wurtzite SiC, +0.75% (0001) biaxial strain
functional: PBE
hole mass (harmonic mean over directions): 0.595 m_e
energy relative to the unstrained cell: 2.085 meV/atom
mean in-plane stress, positive in tension: 4.227 GPa
measured: unstrained SiC (6H, P63mc): hole mass = 1 m_e